| formula | symmetry | theory | remark | energy required to release solid S [eV per atom] |
|---|---|---|---|---|
| K2NbVS4 | Pmma | r2SCAN+rVV10 | the crystal is unstable | 0.55 |